First-principles data

| Crystal | Symmetry | Theory | Remark | Threshold energy for direct absorption of 1 per micrometer [eV] | Calculated absorption onset relative to the band gap [eV] | Threshold energy for direct absorption of 10 per micrometer [eV] | Linear absorption coefficient (direct transitions, 589 nm) [per μm] | Ideal PCE at 0.5 μm absorber thickness (direct transitions only) [%] |
|---|---|---|---|---|---|---|---|---|
| europium molybdenum oxide Eu2Mo4O15 | P-1 | r2SCAN shifted to the HSE06 gap | - | 2.87 | 0.00 | 5.85 | 0.00 | 5.9 |
| barium strontium sulfide Ba4SrS5 | Immm | r2SCAN+rVV10 shifted to the HSE06 gap | - | 3.29 | 0.14 | 3.60 | 0.00 | 2.3 |
| strontium bismuth scandium oxide Sr2BiScO6 | P21/c | r2SCAN shifted to the HSE06 gap | - | 4.03 | 0.32 | 4.36 | 0.00 | 0.1 |
| thallium terbium tungsten oxide TlTbW2O8 | C2/c | r2SCAN shifted to the HSE06 gap | 4f levels left out | 4.42 | 0.20 | 4.68 | 0.00 | 0.0 |
| Tm5(BO3)2F9 | C2/c | r2SCAN shifted to the HSE06 gap | 4f levels left out | 8.61 | 0.46 | 8.88 | 0.00 | 0.0 |
| CaY2Si2S8 | Cc | r2SCAN shifted to the HSE06 gap | - | 3.81 | 0.06 | 4.33 | 0.00 | 0.3 |
| lanthanum yttrium cobalt oxide LaYCo2O6 | Pmc21 | r2SCAN+U shifted to the HSE06 gap | - | 3.05 | 0.06 | 3.23 | 0.00 | 4.1 |
| RbYHg2F8 | C2/m | r2SCAN shifted to the HSE06 gap | - | 5.03 | 0.58 | 5.67 | 0.00 | 0.0 |
| NaCa2ReO6 | P21/c | r2SCAN shifted to the HSE06 gap | - | 3.85 | 0.23 | 4.11 | 0.00 | 0.2 |
| Ba3Ca2(PO4)3F | P63/m | r2SCAN shifted to the HSE06 gap | - | 7.68 | 0.74 | 8.01 | 0.00 | 0.0 |
| CH2O2·HF | Pnma | r2SCAN+rVV10 shifted to the HSE06 gap | - | 7.74 | 0.21 | 8.19 | 0.00 | 0.0 |
| francium zinc selenide Fr2ZnSe2 | Ibam | r2SCAN+rVV10 shifted to the HSE06 gap | - | 2.90 | 0.18 | 3.86 | 0.00 | 5.4 |
| C8H6N2O4 | C2221 | r2SCAN+rVV10 shifted to the HSE06 gap | - | 3.62 | 0.24 | 3.63 | 0.00 | 0.8 |
| NaPm(SO4)2 | P21/m | r2SCAN shifted to the HSE06 gap | 4f levels left out | 7.30 | 0.13 | 7.97 | 0.00 | 0.0 |
| silver zinc fluoride Ag3Zn2F7 | I4/mmm | r2SCAN shifted to the HSE06 gap | - | 4.04 | 0.82 | 5.91 | 0.00 | 0.2 |
| Pr2O2BrCl | P4mm | r2SCAN shifted to the HSE06 gap | 4f levels left out | 6.44 | 0.63 | 6.59 | 0.00 | 0.0 |
| Sn(OH)Cl | C2/m | r2SCAN+rVV10 shifted to the HSE06 gap | - | 3.31 | 0.06 | 3.91 | 0.00 | 2.1 |
| Rb2CePd3F12 | R-3m | r2SCAN shifted to the HSE06 gap | - | 3.27 | 0.12 | 3.51 | 0.00 | 2.3 |
| W2O3(PO4)2 | Pnma | r2SCAN shifted to the HSE06 gap | - | 4.13 | 0.15 | 4.55 | 0.00 | 0.0 |
| C3H2N2O3 | P21/c | r2SCAN+rVV10 shifted to the HSE06 gap | - | 4.59 | 0.27 | 5.39 | 0.00 | 0.0 |
| thallium lead yttrium bromide TlPbYBr6 | P-31c | r2SCAN shifted to the HSE06 gap with spin–orbit coupling | - | 3.56 | 0.02 | 3.89 | 0.00 | 1.0 |
| potassium nickel iridium chloride KNiIrCl6 | P312 | r2SCAN+U+rVV10 shifted to the HSE06 gap | - | 3.68 | 0.10 | 4.01 | 0.00 | 0.6 |
| potassium thallium indium chloride KTl2InCl6 | R-3 | r2SCAN+rVV10 shifted to the HSE06 gap | - | 5.06 | 0.30 | 5.19 | 0.00 | 0.0 |
| CdMnH2F8 | C2/m | r2SCAN+U+rVV10 shifted to the HSE06 gap | - | 5.74 | 0.69 | 6.28 | 0.00 | 0.0 |